Simulation summary

| compound | symmetry | method | enthalpy of formation [eV/atom] |
|---|---|---|---|
| Sr-Ir-Be compound SrIr<sub>3</sub>Be<sub>2</sub> | P6/mmm | r2SCAN | -0.43 |
| elemental silicon | Ia-3 | r2SCAN | 0.19 |
| magnesium zirconium carbide (Mg<sub>2</sub>ZrC<sub>2</sub>) | P-3m1 | r2SCAN | -0.14 |
| 1T-HfTe2 | P-3m1 | r2SCAN+rVV10 | -0.98 |
| Cs2SrI6 | P4/mnc | PBE | -1.10 |
| Au<sub>2</sub>O<sub>4</sub>C | P-1 | r2SCAN+rVV10 | -0.59 |
| manganese tetraboride | Pnnm | PBE | -0.28 |
| Al<sub>2</sub>Ti<sub>3</sub>B<sub>4</sub>N<sub>3</sub> | P-3m1 | PBE | -1.16 |
| Mo<sub>2</sub>Ca<sub>2</sub>SrBa<sub>3</sub>O<sub>12</sub> | P-4m2 | r2SCAN | -2.93 |
| mercury aluminum telluride (HgAl<sub>2</sub>Te<sub>4</sub>) | P2<sub>1</sub>/m | r2SCAN+rVV10 | -0.41 |
| Li-Ba-Bi compound LiBaBi | Pnma | r2SCAN | -1.03 |
| lanthanum actinium sulfide (LaAcS<sub>3</sub>) | Pnma | r2SCAN+rVV10 | -2.55 |
| PbFeF7 | C2/c | r2SCAN+U | -2.29 |
| MnVO3 | Pna21 | r2SCAN | -2.34 |
| manganese titanium oxide (MnTi<sub>3</sub>O<sub>6</sub>) | P1 | r2SCAN+U | -2.98 |
| zinc beryllium molybdenum nitride (ZnBe<sub>2</sub>MoN<sub>4</sub>) | P2<sub>1</sub> | r2SCAN | -0.70 |